Calculated properties

1. BCl3 adsorbed on α-cristobalite SiO2(101) with 4.9 single silanols per nm², coverage 0.61 per nm², intact: rev-vdW-DF2//r2SCAN+rVV10 (remark: the same calculation in r2SCAN+rVV10 missed its lab check) binding energy to the surface (negative if bound) -0.58 eV
2. MoO$_2$Cl$_2$ adsorption on clean P4_2/mnm TiO$_2$(110), associative (non-dissociative) adsorption at 0.87 nm⁻²: ωB97M-V//r2SCAN+rVV10 (remark: not checked against measurements; depends on the slab's thickness; at best metastable, as a reacted form is lower in r2SCAN+rVV10) binding energy to the surface (negative if bound) -1.39 eV
3. SiH$_2$Cl$_2$ on fluorinated alpha-Al$_2$O$_3$(0001) with 15.3 bridge-bonded F per nm², associative (non-dissociative) adsorption at 0.73 nm⁻²: RPA@PBEsol//r2SCAN+rVV10 (remark: not checked against measurements) binding energy to the surface (negative if bound) -0.18 eV
4. ethyl mercaptan adsorbed on the clean (111) surface of platinum, associative (non-dissociative) adsorption at 0.94 nm⁻²: rev-vdW-DF2 (remark: the same calculation in r2SCAN+rVV10 missed its lab check) binding energy to the surface (negative if bound) -1.50 eV
5. AlMe2Cl adsorbed on amorphous Si2N2O with 1.7 NH2, 3.4 OH and 3.4 NH per nm², associative (non-dissociative) adsorption at 0.85 nm⁻²: RPBE-D3//r2SCAN+rVV10 (remark: not checked against measurements; one small patch, and a learned potential made the glass; counts from the monomer, though the vapour can be largely dimers; the surface is metastable, as it has a lower form) binding energy to the surface (negative if bound) -1.35 eV
6. SiF$_4$ on the (321) surface of molybdenum: r2SCAN+rVV10//rev-vdW-DF2 (remark: the same calculation in rev-vdW-DF2 missed its lab check) ΔE$_{ads}$ (negative for stable adsorption) -0.43 eV, energy of formation from HF(g), SiH$_4$(g) and H$_2$(g) -5.97 eV
7. MoCl$_4$ adsorbate on Mo$_3$Si(110), Si-terminated: rev-vdW-DF2 (remark: this method missed its lab check) ΔE$_{ads}$ (negative for stable adsorption) -3.28 eV, energy of formation from Mo(s), HCl(g) and H$_2$(g) -3.74 eV
8. SiF3I adsorbed on Si-terminated NbSi2(10-12): RPBE//rev-vdW-DF2 (remark: the same calculation in rev-vdW-DF2 missed its lab check) ΔE$_{ads}$ (negative for stable adsorption) 0.28 eV, ΔE$_{form}$ (ref. HF(g), SiH$_4$(g), HI(g), H$_2$(g)) -3.70 eV
9. SiH2(NMe2)2 adsorbed on hydroxylated monoclinic ZrO2(-111), with 4.5 bridging OH per nm², associative (non-dissociative) adsorption at 0.75 nm⁻²: ωB97M-V//r2SCAN+rVV10 (remark: not checked against measurements; a bond of the surface opens) binding energy to the surface (negative if bound) -1.93 eV
10. SiH2I2 adsorbed on bare CoSi2(111), ending in a Si-Co-Si trilayer, coverage 0.91 per nm², intact: r2SCAN+rVV10 (remark: not checked against measurements; at best metastable, as a reacted form is lower in r2SCAN+rVV10) binding energy to the surface (negative if bound) -0.62 eV
11. C2H6 adsorbed on Ge(100)-(2×1), with one H on each dimer atom, coverage 0.78 per nm², intact: r2SCAN+rVV10 in VASP (remark: not checked against measurements) binding energy to the surface (negative if bound) -0.20 eV
12. EtOH adsorbed on Si(111), with one H on each top Si atom, associative (non-dissociative) adsorption at 0.87 nm⁻²: HSE06-D3//r2SCAN+rVV10 (remark: not checked against measurements) binding energy to the surface (negative if bound) -0.24 eV
13. SiMe3(OMe) adsorbed on Ru(0001), with a full layer of H in fcc hollows, coverage 0.99 per nm², intact: RPA@PBEsol//r2SCAN+rVV10 (remark: not checked against measurements) binding energy to the surface (negative if bound) -0.35 eV
14. H$_2$O$_2$ adsorbed on monolayer MoS$_2$ (freestanding), associative (non-dissociative) adsorption at 0.72 nm⁻²: ωB97M-V//r2SCAN+rVV10 (remark: not checked against measurements) binding energy to the surface (negative if bound) -0.22 eV
15. SiH2I2 adsorbed on Si-terminated PtSi(011) (axes b < a < c) precovered with 6.3 Cl per nm², periodic surface cell of 1.58 square nanometres: r2SCAN+rVV10//rev-vdW-DF2 (remark: the same calculation in rev-vdW-DF2 missed its lab check on clean surfaces; the surface itself rearranges) ΔE$_{ads}$ (negative for stable adsorption) -0.34 eV
16. SiH$_2$I$_2$ on the bare Y$_2$O$_3$(111) surface, bixbyite structure, associative (non-dissociative) adsorption at 0.52 nm⁻²: ωB97M-V//r2SCAN+rVV10 (remark: not checked against measurements; at best metastable, as a reacted form is lower in r2SCAN+rVV10) binding energy to the surface (negative if bound) -0.73 eV